| compound | space group | method | result |
|---|---|---|---|
| CrGaCdO₄ | Imma, orthorhombic | r2SCAN+U | average QTAIM charge of Cd 1.28 e; average QTAIM charge of Ga 1.98 e; average QTAIM charge of Cr 1.86 e; average QTAIM charge of O -1.28 e |
| Zn₆TiSc₂ | P6/mmm, hexagonal | r2SCAN meta-GGA | ρλ along the worst axis 18.1 ×10⁻¹⁶ Ω m²; degree of spin polarization of the current -24 % |
| Ni₂YCaAs₂ | P3̄m1, trigonal | r2SCAN meta-GGA | mean Bader atomic volume of calcium 13.6 Å^3; mean Bader atomic volume of yttrium 14.9 Å^3; mean Bader atomic volume of nickel 16.8 Å^3; mean Bader atomic volume of arsenic 25.0 Å^3 |
| La2MgO4 | I4/mmm | r2SCAN meta-GGA | linear pressure coefficient of E_g -9.7 meV/GPa; computed volumetric deformation potential of the energy gap 1.43 eV; computed hydrostatic deformation potential of the lowest direct gap (dE/d ln V) 1.43 eV; B 148 GPa |